Calculated properties

We ran r2SCAN+rVV10 on PdSnSe3 (space group #12) (at T = 600 K) and found that its frequency at 50% cumulative lattice thermal conductivity is 50 1/cm and its frequency at 90% cumulative lattice thermal conductivity is 100 1/cm.

We ran r2SCAN on BaIr2O6 (space group #162) and found that its abs(m_spin) on Ir (SOC) is 0.00 μ_B.